First-principles data

Na3GeTe3 in P21/c, #14, (010) surface plane, Na termination above Te and Na, from the bulk band edges | r²SCAN+rVV10 | conduction band minimum below the vacuum level: 2.91 eV
C18H16CdN14O2 in P-1, #2, (10-1) surface plane, 2 H termination above C, from the bulk band edges | HSE | conduction band minimum below the vacuum level: 2.33 eV
c-Zr3N4 in I-43d, (110) surface, ending in half a plane of Zr over ZrN, from the bulk band edges | HSE | conduction band minimum below the vacuum level: 1.66 eV
Sb6O15S2 in Ccc2, #37, (100) surface plane, O termination above O, S, SbO, O, O, O, Sb, Sb and O, from the bulk band edges | HSE | conduction band minimum below the vacuum level: 4.28 eV